Calculated properties

Ti4S4TeSe3, 2D sheet by PBEsol → mean nearest-neighbour distance 2.463 Å, z_max − z_min of the atomic positions 3.365 Å, unit cell dimension a 6.758 Å, mean bond length at the Se site for 3-fold coordination 2.583 Å, mean bond length at the Te site for 3-fold coordination 2.799 Å
c-BN, (110)-oriented surface, slab thickness = 12.8 Å by PBE → mean nearest-neighbour distance 1.538 Å, slab thickness d between the centres of the outermost atoms 11.53 Å, shortest interatomic distance d_min 1.460 Å
InGaAl2N4 (I-4, tetragonal), (100)-oriented surface, slab thickness = 6.8 Å by PBEsol → mean nearest-neighbour distance 1.858 Å, slab thickness d between the centres of the outermost atoms 6.006 Å, shortest interatomic distance d_min 1.464 Å
TiNbP2 (Imm2, orthorhombic), (100)-oriented surface, slab thickness = 9.9 Å by PBE → mean nearest-neighbour distance 2.462 Å, slab thickness d between the centres of the outermost atoms 8.287 Å, shortest interatomic distance d_min 2.393 Å
Hf2Te3S3 (Pm), sheet, 1 layer by PBE+D3(BJ) → mean nearest-neighbour distance 2.615 Å, z_max − z_min of the atomic positions 6.788 Å, unit cell dimension a 3.704 Å, b 5.370 Å
NaBi3 (P63/mmc, hexagonal), (0001)-oriented surface, slab thickness = 8.4 Å by PBEsol → mean nearest-neighbour distance 3.369 Å, slab thickness d between the centres of the outermost atoms 6.228 Å, shortest interatomic distance d_min 3.297 Å
Ga2AlN3 (P3m1), (11-20) surface, 6.3 Å film by PBEsol → mean nearest-neighbour distance 1.856 Å, slab thickness d between the centres of the outermost atoms 4.859 Å, shortest interatomic distance d_min 1.796 Å
MgZnO2 (R-3m, rhombohedral), (11-20)-oriented surface, slab thickness = 4.5 Å by PBEsol → mean nearest-neighbour distance 2.009 Å, slab thickness d between the centres of the outermost atoms 2.927 Å, shortest interatomic distance d_min 1.990 Å
In2Sb2Se3Te3 (Cm, monoclinic), 2D sheet, 2L by PBE+D3(BJ) → mean nearest-neighbour distance 2.817 Å, z_max − z_min of the atomic positions 16.79 Å, average layer-to-layer distance 9.644 Å
Cu2O (Pn-3m), (111) surface, 7.4 Å film by PBEsol → mean nearest-neighbour distance 1.841 Å, slab thickness d between the centres of the outermost atoms 6.209 Å, shortest interatomic distance d_min 1.825 Å
CdZnTe2 (I-42d), (110) surface, 11.1 Å film by PBEsol → mean nearest-neighbour distance 2.649 Å, slab thickness d between the centres of the outermost atoms 9.534 Å, shortest interatomic distance d_min 2.573 Å
W4Mo3 (I4/mmm), (110) surface, 8.9 Å film by r²SCAN → mean nearest-neighbour distance 2.667 Å, slab thickness d between the centres of the outermost atoms 6.611 Å, shortest interatomic distance d_min 2.653 Å
TaSiC2 (P63mc, hexagonal), (10-10)-oriented surface, slab thickness = 11.1 Å by PBEsol → mean nearest-neighbour distance 1.921 Å, slab thickness d between the centres of the outermost atoms 10.13 Å, shortest interatomic distance d_min 1.827 Å
Ti3O5 (Cmcm), (001) surface, 5.0 Å film by PBEsol → mean nearest-neighbour distance 1.853 Å, slab thickness d between the centres of the outermost atoms 3.107 Å, shortest interatomic distance d_min 1.787 Å
Ge2Sb4Se3Te5 (Cm, monoclinic), 2D sheet, 1-layer-thick film by rev-vdW-DF2 → mean nearest-neighbour distance 2.867 Å, z_max − z_min of the atomic positions 11.11 Å, unit cell dimension a 4.151 Å, b 7.155 Å
SnSb, (100) slab, ≈9 Å thick, Sn → Al substitution at the outermost Sn sites by PBE → mean nearest-neighbour distance 3.037 Å, z_max − z_min of the atomic positions 6.043 Å, nearest-neighbour separation between a substitutional atom and the host film 3.006 Å
Zn2SeS (P3m1, trigonal), (11-20)-oriented surface, slab thickness = 9.7 Å by r²SCAN → mean nearest-neighbour distance 2.333 Å, slab thickness d between the centres of the outermost atoms 8.338 Å, shortest interatomic distance d_min 2.234 Å
HfTiN (Cmmm), (010) surface, 11.2 Å film by PBEsol → mean nearest-neighbour distance 2.113 Å, slab thickness d between the centres of the outermost atoms 10.31 Å, shortest interatomic distance d_min 2.069 Å
B2 SrCd, (110)-oriented surface, slab thickness = 16.9 Å by r²SCAN → mean nearest-neighbour distance 3.429 Å, slab thickness d between the centres of the outermost atoms 14.49 Å, shortest interatomic distance d_min 3.366 Å
Mo2CoS4 (C2/m, monoclinic), (100)-oriented surface, slab thickness = 5.6 Å by PBE → mean nearest-neighbour distance 2.214 Å, slab thickness d between the centres of the outermost atoms 4.670 Å, shortest interatomic distance d_min 2.183 Å
Ti3NbN4 (P4/mmm, tetragonal), (110)-oriented surface, slab thickness = 8.6 Å by PBE → mean nearest-neighbour distance 2.073 Å, slab thickness d between the centres of the outermost atoms 6.939 Å, shortest interatomic distance d_min 1.979 Å
InAl6 (C2/m, monoclinic), (100)-oriented surface, slab thickness = 4.7 Å by PBEsol → mean nearest-neighbour distance 2.774 Å, slab thickness d between the centres of the outermost atoms 4.022 Å, shortest interatomic distance d_min 2.746 Å
CoCu2 (Fm-3m, cubic), (311)-oriented surface, slab thickness = 8.2 Å by PBEsol → mean nearest-neighbour distance 2.376 Å, slab thickness d between the centres of the outermost atoms 5.731 Å, shortest interatomic distance d_min 2.321 Å
Sc2InN3 (P-3m1, trigonal), (10-10)-oriented surface, slab thickness = 8.4 Å by PBEsol → mean nearest-neighbour distance 2.083 Å, slab thickness d between the centres of the outermost atoms 7.255 Å, shortest interatomic distance d_min 1.992 Å